compound; space group; method; volume [Å³/atom]
Ba₃Se₅Si; I4/mcm; r2SCAN+D3(BJ); 29.9